compound, system, theory, remark, net Ru growth per cycle (100 °C) [atoms/nm²], net Ru growth per cycle (200 °C) [atoms/nm²], net Ru growth per cycle (300 °C) [atoms/nm²], net Ru growth per cycle (400 °C) [atoms/nm²]
"Ru(0001) surface under thermal ALD of Ru with Ru3(CO)12 and 1,3-cyclohexadiene supplied in turn", "doses: 10 Pa for 2 s then 100 Pa for 10 s, with 5 s purges, chd: 1,3-cyclohexadiene", a mean-field microkinetic model on optB88-vdW//rev-vdW-DF2 (worse than guessing on published processes), "this model missed its lab check; the model has no sink for the precursor's carbon, so any that stays limits growth; unlimited, CVD-like growth from an endless supply of gas, with solid C favoured", 0.47, 120, 13000, 4.3